Simulation summary

monoclinic Au6 La1 in C2/c, (100) surface, film 7.7 angstroms in thickness
functional: HSE06 hybrid DFT
remark: doubtful
electronic density of states near the Fermi level (within about 0.2 eV): 0.224 states/eV per atom